Calculated properties

We ran r2SCAN with HSE06 band edges on the S_Cl defect in Ca₂ClO₄V [Pbcm, No. 57] (in the growth that favours it most) and found that its formation energy (charge 0, Fermi level at VBM) is 1.20 eV.

When Sn on Zn's site in Zn2SnO4 [P4122] (site 4a at 0 0.22 0, in the growth that favours it most) is calculated with r2SCAN with HSE06 band edges (remark: further charges may be stable), the formation energy (charge 0, Fermi level at VBM) is 1.27 eV.

We ran r2SCAN with HSE06 band edges on the Co_Zn defect in AsBaFZn [P4/nmm, No. 129] (in the growth that favours it most) and found that its formation energy (charge 0, Fermi level at VBM) is 0.40 eV.

We ran r2SCAN with HSE06 band edges on Al on Ti's site in TiGe2O6 [C2/c] (in the growth that favours it most) and found that its formation energy (charge 0, Fermi level at VBM) is 1.94 eV.

We ran r2SCAN with HSE06 band edges on the Al_Ge defect in Al₄GeO₈ [C2/m, No. 12] (in the growth that favours it most) (remark: further charges may be stable) and found that its formation energy (charge 0, Fermi level at VBM) is 1.08 eV and its formation energy (charge -1, Fermi level at VBM) is 3.01 eV.

We ran r2SCAN with HSE06 band edges on the W_Ta defect in Bi₇O₁₈Ta₃ [P1, No. 1] (site 1a at 0.83 0.65 0.79, in the growth that favours it most) and found that its formation energy (charge +1, Fermi level at VBM) is -1.85 eV, its formation energy (charge 0, Fermi level at VBM) is 0.96 eV and its formation energy (charge -1, Fermi level at VBM) is 4.26 eV.

When the Ga_Mg defect in inverse spinel magnesium gallium oxide [P4₁22, No. 91] (in the growth that favours it most) is calculated with r2SCAN with HSE06 band edges (remark: further charges may be stable), the formation energy (charge 0, Fermi level at VBM) is 0.86 eV.

We ran r2SCAN with HSE06 band edges on the La_Ba defect in Ba₂LaNbO₆ [C2/m, No. 12] (in the growth that favours it most) (remark: further charges may be stable) and found that its formation energy (charge +1, Fermi level at VBM) is -3.04 eV and its formation energy (charge 0, Fermi level at VBM) is 1.19 eV.

We ran r2SCAN with HSE06 band edges on C on O's site in Mg3TeO6 [R-3] (site 18f at 0.03 0.2 0.4, in the growth that favours it most) (remark: further charges may be stable) and found that its formation energy (charge +3, Fermi level at VBM) is 0.05 eV.

When the La_Hg defect in ordered Mg₀.₇₅Hg₀.₂₅O [Cmmm, No. 65] (in equilibrium with the phases into which the crystal would decompose) is calculated with r2SCAN with HSE06 band edges (remark: further charges may be stable), the formation energy (charge +1, Fermi level at VBM) is 0.26 eV.

We ran r2SCAN with HSE06 band edges on the Ta_Zn defect in N₃TaZn₂ [Cmc2₁, No. 36] (in equilibrium with the phases into which the crystal would decompose) and found that its formation energy (charge +1, Fermi level at VBM) is 0.30 eV.

We ran r2SCAN with HSE06 band edges on the Nb_W defect in alpha-La₂O₉W₂ (site 2i at 0.34 0.35 0.8, in the growth that favours it most) and found that its formation energy (charge 0, Fermi level at VBM) is 1.82 eV and its formation energy (charge -1, Fermi level at VBM) is 2.89 eV.